Simulation summary

When the 155Gd nuclear gamma resonance (NGR) spectrum of Gd2Fe2I in P6_3/mmc, no. 194 is calculated with DFT (r2SCAN), the isomer shift against a source in SmPd3 (Gd) is 0.25 mm/s, the quadrupole coupling (Gd) is 1.04 mm/s, the field gradient Vzz (Gd) is 2.36 ×10²¹ V/m² and the field gradient's asymmetry (Gd) is 0.00.
We ran DFT (r2SCAN) on the 155Gd nuclear gamma resonance (NGR) spectrum of GdMoO4 in I4_1/amd, no. 141 and found that its isomer shift against a source in SmPd3 (Gd) is 0.63 mm/s, its quadrupole coupling (Gd) is 6.01 mm/s, its field gradient Vzz (Gd) is 13.7 ×10²¹ V/m² and its field gradient's asymmetry (Gd) is 0.00.
When the 155Gd Mössbauer spectrum of Fr2KGdF6 in P-1 is calculated with DFT (r2SCAN), the isomer shift against a source in SmPd3 (Gd) is 0.54 mm/s, the quadrupole coupling (Gd) is 0.05 mm/s, the field gradient Vzz (Gd) is 0.12 ×10²¹ V/m² and the field gradient's asymmetry (Gd) is 0.22.
When the 155Gd Mössbauer spectrum of Na3Gd(CO3)3 in Ama2 is calculated with DFT (r2SCAN), the isomer shift against a source in SmPd3 (Gd) is 0.61 mm/s, the quadrupole coupling (Gd) is -1.27 mm/s, the field gradient Vzz (Gd) is -2.88 ×10²¹ V/m² and the field gradient's asymmetry (Gd) is 0.45.
We ran DFT (r2SCAN) on the 155Gd nuclear gamma resonance (NGR) spectrum of GdBi2O4I in P4/mmm, no. 123 and found that its isomer shift against a source in SmPd3 (Gd) is 0.54 mm/s, its quadrupole coupling (Gd) is -2.16 mm/s, its field gradient Vzz (Gd) is -4.92 ×10²¹ V/m² and its field gradient's asymmetry (Gd) is 0.00.
We ran DFT (r2SCAN) on the 155Gd nuclear gamma resonance (NGR) spectrum of GdFe2GeP in I4mm, no. 107 and found that its isomer shift against a source in SmPd3 (Gd) is 0.58 mm/s, its quadrupole coupling (Gd) is -3.32 mm/s, its field gradient Vzz (Gd) is -7.54 ×10²¹ V/m² and its field gradient's asymmetry (Gd) is 0.35.
When the 155Gd nuclear gamma resonance (NGR) spectrum of BaGd2Sc2O7 in P4_2/mnm, no. 136 is calculated with DFT (r2SCAN), the isomer shift against a source in SmPd3 (Gd) is 0.53 mm/s, the quadrupole coupling (Gd) is 4.45 mm/s, the field gradient Vzz (Gd) is 10.1 ×10²¹ V/m² and the field gradient's asymmetry (Gd) is 0.47.
When the 155Gd nuclear gamma resonance (NGR) spectrum of GdNiAl4Ge2 in R-3m, no. 166 is calculated with DFT (r2SCAN), the isomer shift against a source in SmPd3 (Gd) is 0.54 mm/s, the quadrupole coupling (Gd) is 1.03 mm/s, the field gradient Vzz (Gd) is 2.35 ×10²¹ V/m² and the field gradient's asymmetry (Gd) is 0.00.
We ran DFT (r2SCAN) on the 155Gd nuclear gamma resonance (NGR) spectrum of GdBiO3 in Cm, no. 8 and found that its isomer shift against a source in SmPd3 (Gd) is 0.47 mm/s, its quadrupole coupling (Gd) is 7.65 mm/s, its field gradient Vzz (Gd) is 17.4 ×10²¹ V/m² and its field gradient's asymmetry (Gd) is 0.53.
We ran DFT (r2SCAN) on the 155Gd nuclear gamma resonance (NGR) spectrum of CaGdO2 in R-3m, no. 166 and found that its isomer shift against a source in SmPd3 (Gd) is 0.67 mm/s, its quadrupole coupling (Gd) is -1.52 mm/s, its field gradient Vzz (Gd) is -3.45 ×10²¹ V/m² and its field gradient's asymmetry (Gd) is 0.30.
When the 155Gd nuclear gamma resonance (NGR) spectrum of AlB2-type gadolinium diboride is calculated with DFT (r2SCAN), the isomer shift against a source in SmPd3 (Gd) is 0.34 mm/s, the quadrupole coupling (Gd) is -3.34 mm/s, the field gradient Vzz (Gd) is -7.59 ×10²¹ V/m² and the field gradient's asymmetry (Gd) is 0.00.
We ran DFT (r2SCAN) on the 155Gd Mössbauer spectrum of Gd2SnS5 in Pbam and found that its isomer shift against a source in SmPd3 (Gd) is 0.60 mm/s, its quadrupole coupling (Gd) is 4.42 mm/s, its field gradient Vzz (Gd) is 10.0 ×10²¹ V/m² and its field gradient's asymmetry (Gd) is 0.71.